First-principles data

PBEsol predicts that TaNbC2 in P4/nmm has an average DOS within approximately ±0.4 eV of the Fermi level of 0.333 states/eV per atom.